DFT results

Compound & Space group & System & Functional & Remark & Result \\
\hline
Pd₅MgSrP₂ & P4/mmm, tetragonal & neutral magnesium-on-phosphorus antisite defect (Mg_P), 36-atom cell, from the pure elements & r2SCAN-L & doubtful: it includes the strain energy of another functional's geometry & energy of formation 1.43 eV \\
In₈P₆AsSb & Pm, monoclinic & neutral phosphorus vacancy (V_P) (site 4 of 6), 32-atom cell, from the pure elements & DFT (r2SCAN) & - & energy of formation 2.84 eV \\
Sn₂ZrS₄Se₂ & C2/m, monoclinic & 2D sheet, 2 layers & HSE06+D3 & - & cleaving energy 0.23 J/m^2 \\
GdO₂ & C2/m, monoclinic & (010) surface plane, 7.8 Å film & DFT (r2SCAN) & - & surface energy γ 1.32 J/m^2 \\